{"compound": "orthorhombic TlAgSe", "space_group": "Pnma, #62", "method": "PBEsol", "theoretical smallest direct gap [eV]": 0.561}
{"compound": "Mg3VO4", "space_group": "P2/c", "method": "r2SCAN0", "theoretical smallest direct gap [eV]": 4.769, "highest spin moment of any atom [μ_B]": 2.623}